Computed values

Cu3Au-type Ni3Mn, -1% axial strain in the [001] direction
functional: HISS
calculated energy band gap: 0.0 eV
observed: unstrained Ni3Mn (ordered fcc, Pm-3m): band gap = 0 eV (metallic, no gap)

Zr2WSi2 in P4/mbm
functional: PET-OMat-S (machine-learned potential)
shear modulus (VRH average): 114.9 GPa
aggregate Young's modulus Y (VRH): 279.6 GPa
elastic stiffness coefficient c11: 332.4 GPa
elastic stiffness coefficient c12: 105.6 GPa
elastic stiffness coefficient c13: 92.29 GPa
elastic stiffness coefficient c33: 250.4 GPa

TiN, biaxially strained by +1% in the (111) plane
functional: r²SCAN
remark: without LO-TO splitting
maximum zone-center phonon frequency (no LO-TO splitting): 512 1/cm

Au2RhLa in No. 139
functional: PET-OMat-S (machine-learned potential)
formation energy from the elements: -0.6 eV atom⁻¹